Simulation summary

With HSE06 on r²SCAN geometries, we obtain for an O atom (bonded to 4 Zn; 3.67 Å from the defect) at an O vacancy (charge 0; the missing O was bonded to 4 Zn; nearest metals Zn at 1.4 Å, Zn at 1.4 Å, Zn at 1.7 Å, Zn at 3.1 Å and Zn at 3.4 Å) in amorphous gallium-zinc oxide (1:2 Ga:Zn) (remark: such values missed their lab check; a learned potential made the glass) a quadrupole coupling C_Q of ¹⁷O of 2.41 MHz.